Crystal & Symmetry & Functional & Density ρ [g/cc] & Energy relative to the most stable decomposition products [meV per atom] \\
\hline
orthorhombic niobium molybdenum oxide NbMoO4 & Pca21, #29 & r2SCAN+U & 5.82 & 47 \\